First-principles data

SnS2O6 (Pa-3) was studied in DFT (PBE), where its enthalpy of formation equals -1.21 eV per atom.